At the rev-vdW-DF2 level, the reaction SiH2F* → SiHF* + H* on Si-terminated hexagonal MoSi2(10-11) (remark: not checked against measurements; the surface itself rearranges; a pose with a barely broken bond is lower) shows a reaction energy (each species adsorbed separately) of -0.54 eV.
At the optB88-vdW//rev-vdW-DF2 level, the elementary step BH₂Cl* + * → BH₂* + Cl* on Mo(321) (remark: not checked against measurements) shows a reaction energy (each species adsorbed separately) of -1.52 eV.
According to optB88-vdW//rev-vdW-DF2, the reaction CH2C* → CHC* + H* on Si/Ti-terminated C54-TiSi2(131) (axes a < b < c) (remark: not checked against measurements) has a reaction energy (each species adsorbed separately) of 0.55 eV.
At the optB88-vdW//rev-vdW-DF2 level, the reaction CNH2* → NH2* + C* on Ir(111) (remark: not checked against measurements) shows a reaction energy (each species adsorbed separately) of 0.45 eV.
According to RPBE//rev-vdW-DF2, the formation of MoOCl₂* and N* from MoONCl₂* on the Mo/N-terminated β-Mo₂N(001) slab (remark: this method puts whole depositions too far uphill) has a reaction energy (each species adsorbed separately) of 0.38 eV.
According to optB88-vdW//rev-vdW-DF2, CH₃NC(CH₃)NCH* → CH₃CNCH₃* + HCN* on Ru(101̄1) (remark: not checked against measurements) has a reaction energy (each species adsorbed separately) of -0.42 eV.
At the rev-vdW-DF2//r2SCAN+rVV10 level, the etch step *Al + *Cl → AlCl(g) (the Al is an adatom, and takes Cl from the terrace) on NiAl(110) with a terrace Cl coverage of 1.1 nm⁻² (0.92 nm² supercell) (remark: not checked against measurements) shows a reaction energy (to the separated products) of 1.17 eV, a reaction energy (to the adsorbed products, before desorption) of -1.14 eV and a desorption energy of the gaseous product of 2.31 eV.
At the rev-vdW-DF2//r2SCAN+rVV10 level, the reaction O-Zr(NMe2)3* + H2O → O-Zr(NMe2)2(OH)* + HNMe2 (co-reactant's ligand exchange; following O-H* + Zr(NMe2)4 → O-Zr(NMe2)3* + HNMe2; the grafted Zr is bonded to one O and one OH of the surface) on OH-terminated α-cristobalite SiO₂(101), 4.9 single SiOH/nm² (1.63 nm² supercell) (remark: not checked against measurements; other bonds change too; the starting surface has a lower form) shows a reaction energy (from the separated reactants to the separated products) of -1.33 eV and a reaction energy (from the separated reactants to the adsorbed products, before desorption) of -1.37 eV.
According to ωB97M-V//r2SCAN+rVV10, the reaction BCl3 → BCl2* + Cl* (opening one of the surface's Si-Si bonds) on H-passivated Si(100)-2×1 with each dimer atom bonded to one H (surface cell area 1.18 nm²) (remark: not checked against measurements) has a reaction energy (from the separated reactants to the adsorbed products, with the surface annealed) of -0.32 eV.
At the r2SCAN+rVV10//rev-vdW-DF2 level, the H₂O₂* → 2 OH* step on Rh(111) bearing an adlayer of 6.0 CH₃C/nm² (supercell area of 1.01 nm²) (remark: not checked against measurements; the slab's lower magnetic state isn't used) shows a reaction energy (each species adsorbed separately) of -2.69 eV.
According to optB88-vdW//r2SCAN+rVV10, the reaction CH3O3S* + H2O → MeSO3H + OH* at a full inhibitor layer of methanesulfonic acid (bound by MeSO3H + OH* → CH3SO3* + H2O; 4.2 per nm²) on non-crystalline HfO₂ with 6.7 surface OH groups per square nanometer (surface cell area 1.19 nm²) (remark: r2SCAN+rVV10 missed its lab check on layers' densities and losses; one patch of a glass that a learned potential made) has a reaction energy (from the separated reactants to the separated products) of 0.83 eV.
At the optB88-vdW//rev-vdW-DF2 level, the reaction RuO* → Ru* + O* on Al-terminated RuAl(100) (remark: this method puts whole depositions too far uphill) shows a reaction energy (each species adsorbed separately) of -0.51 eV.
According to rev-vdW-DF2, the reaction RhCl3* → RhCl2* + Cl* on Si-terminated MnP-type RhSi(011) (axes b < a < c) (remark: this method puts whole depositions too far uphill) has a reaction energy (each species adsorbed separately) of -0.86 eV.
According to ωB97M-V//r2SCAN+rVV10, the reaction C2H5S* + H* → EtSH at a full inhibitor layer of ethanethiol (bound by EtSH + OH* → C2H5S* + H2O; 4.5 per nm²) on non-crystalline Al₂O₃ with 7.2 surface OH groups per square nanometer (surface cell area 1.11 nm²) (remark: r2SCAN+rVV10 missed its lab check on layers' densities and losses; one patch of a glass that a learned potential made; the slab has a lower form) has a reaction energy (to the adsorbed products) of 0.75 eV, a reaction energy (to the separated products) of 1.92 eV and a desorption energy of the gaseous product of 1.18 eV.